DFT results

- Ba₂AgCd (space group Amm2): r²SCAN calculated energy band gap 0.00 eV